Simulation summary

Q: What does PBEsol give for GaN (wurtzite), Ca content 8.33% and Nb content 4.17% of cation sites (zero pressure, one Ga42Ca4Nb2N48 SQS, single-domain state) (remark: not checked against measurements)?
A: The piezoelectric coefficient e33 is 0.97 C/m², the piezoelectric coefficient e31 is -0.42 C/m², the piezoelectric coefficient e15 is -0.28 C/m² and the thin-film piezoelectric stress constant e31,f (clamped) is -0.77 C/m².